First-principles data

Formula & Space group & Case & Functional & Remark & Result \\
\hline
Mo5CrZrP4 & Amm2 & - & SevenNet-l3i5 (machine-learned potential) & - & shear modulus (Hill average) 65.54 GPa; Young's modulus (Hill average) 178.4 GPa; highest zone-centre vibration of the computed cell 382.2 cm⁻¹; energy of mixing from ZrCr6P4 and ZrMo6P4 in the P-6m2 structure 6.782 meV/atom; Poisson's ratio (Hill average) 0.361; longitudinal speed of sound in a polycrystal 6.288 km/s \\
Li2SrGeS4 & I-42m & (100) surface, 9.8 Å film & DFT (r2SCAN) & - & electron affinity 3.94 eV \\
Ti6CuTe2 & - & (10-10) film, about 12 Å thick (on the ordered crystal's own axes), with Hf for the outermost Ti & DFT-LDA & doubtful & work function 3.63 eV \\
NpS & Fm-3m & neutral Np vacancy, 32-atom cell, S-rich & PBEsol+D3(BJ)-ATM & doubtful: it includes the strain energy of another functional's geometry & formation energy -0.68 eV \\
ordered Sr0.25Ca0.75Cu & P3m1 & Pd-for-Cu substitution (site 2 of 4), 1 out of 16 & DFT (r2SCAN) & - & lattice constant a 4.186 Å; lattice constant c 14.71 Å; mean distance from the doped site to its 3 nearest neighbours 2.494 Å; change in volume per atom 0.489 % \\
Cd2RuC6N6 & P-31m & As-for-N substitution, 5.56% As-doped & hybrid DFT (HSE06) & - & lattice constant a 6.543 Å; lattice constant c 6.567 Å; mean distance from the doped site to its nearest neighbour 1.719 Å; change in volume per atom 3.631 % \\
Ru2NiAl3 & P4/mmm & (110) surface, 8.4 Å film & MGGAC & - & density of states within about 0.2 eV of the Fermi level 0.643 states/eV per atom \\
sodium chromate & I-42m & (100) slab, slab thickness = 8.3 Å & hybrid DFT (HSE06) & - & computed band gap 4.27 eV \\
FePt6Cu & P4/mmm & Zn substituting for Fe, 1 in 4 & r2SCAN+rVV10 & - & density of states within about 0.4 eV of the Fermi level 0.762 states/eV per atom; spin polarisation near the Fermi level -4.51 %; net spin moment of the cell 13.84 μB; largest spin moment on one atom 3.554 μB \\
VAu3 & P4/nmm & - & SevenNet-l3i5 (machine-learned potential) & doubtful: it relaxed to a cell whose proportions differ from the given one's by over 8% & bulk modulus 153 GPa \\
GaIn2Sb3 & P2_1 & Cd-for-Ga substitution, 1 out of 4 & DFT (r2SCAN) & - & lattice constant a 4.518 Å; lattice constant b 7.514 Å; lattice constant c 12.01 Å; mean distance from the doped site to its 4 nearest neighbours 2.781 Å; change in volume per atom 1.181 % \\
In2La6C & Fm-3m & Zn-for-In substitution, 1 out of 8 & DFT (r2SCAN) & - & density of states within about 0.4 eV of the Fermi level 0.956 states/eV per atom \\
Ni3Pd2 & R-3m & (10-11) slab, slab thickness = 4.5 Å & DFT (r2SCAN) & - & magnetic moment 0.63 μB per atom \\
Zn2CdTe3 & C222_1 & Ga-for-Zn substitution (site 2 of 2), 1 out of 8 & DFT-LDA & - & substitution energy 0.95 eV \\
In6AlSb7 & R3 & neutral Al-on-In antisite (site 2 of 2), 42-atom cell & GW (G₀W₀@r2SCAN) & - & computed widest gap near the Fermi level 0.555 eV; computed gap between filled and empty levels 0.555 eV \\
Ag3Cd2HgP3S12 & C2 & - & DFT (r2SCAN) & - & hole mass (harmonic mean over directions) 0.749 m_e; energy of mixing from AgHgPS4 and AgCdPS4 in the I-4 structure -0.096 meV/atom \\